DFT results

- a-InGaZnO₄ model prepared by cooling at 270 K/ps, Zn atom (bonded to 4 O at 1.92 to 2.06 Å), no defects, quench #1: HSE06 on r²SCAN geometries (remark: such values missed their lab check; a learned potential made the glass) QCC C_Q for Zn-67 18.4 MHz